DFT results

H interstitial near the amorphous HfO₂/amorphous In₂O₃ interface (on the a-In₂O₃ side, 3.2 Å from interface 1, bonds: 1 O at charge +1, 1 In at charge -1) was studied in HSE06 (remark: one site in one model; this method missed its lab check), where its isotropic 17O hyperfine splitting constant of the atom bearing the most spin density, in the 0 charge state equals -66.3 MHz.
Within HSE06, Al on Hf's site near the interface of amorphous HfO2 on amorphous Al2O3 (1.1 Å into the amorphous HfO2 from interface 2, at a site bonded to 6 O) (remark: one site in one model; this method missed its lab check) is found to have an isotropic 17O hyperfine splitting constant of the atom bearing the most spin density, in the 0 charge state of -56.8 MHz.
Within HSE06, O interstitial near the o-Hf₀.₅Zr₀.₅O₂(100)/a-SiO₂ interface (z = 1.0 Å into a-SiO₂ (z = 0 at interface 2), nearest bonded atoms 1 O at q = +2, 1 Hf and 1 Si at q = -2) (remark: one site in one model; this method missed its lab check) is found to have an isotropic 17O hyperfine splitting constant of the atom bearing the most spin density, in the +1 charge state of -47.1 MHz.
Within HSE06, Si on Hf's site near the interface of monoclinic HfO2(001) on amorphous SiO2 (0.4 Å into monoclinic HfO₂ from interface 2, site bonded to 7 O) (remark: one site in one model; this method missed its lab check) is found to have an isotropic 17O hyperfine splitting constant of the atom bearing the most spin density, in the +1 charge state of -45.1 MHz.
Cl interstitial near the amorphous Al₂O₃/amorphous InGa₃Zn₂O₈ interface (depth 1.3 Å in a-InGa₃Zn₂O₈ from interface 2, q = +1: 1 Ga, 1 In and 1 Zn neighbours, q = -1: 1 Ga and 1 Zn neighbours) was studied in HSE06 (remark: one site in one model; the defect moves or rebonds away from this site; this method missed its lab check), where its isotropic 17O hyperfine splitting constant of the atom bearing the most spin density, in the 0 charge state equals -55.2 MHz.
Within HSE06, O interstitial near the amorphous Al₂O₃/amorphous SiO₂ interface (on the a-SiO₂ side, 5.5 Å from interface 1, bonds to Si: 2 at charge +1, 2 at charge -2) (remark: one site in one model; the defect moves or rebonds away from this site; its depth differs with its charge; this method missed its lab check) is found to have an isotropic 17O hyperfine splitting constant of the atom bearing the most spin density, in the -1 charge state of -69.6 MHz.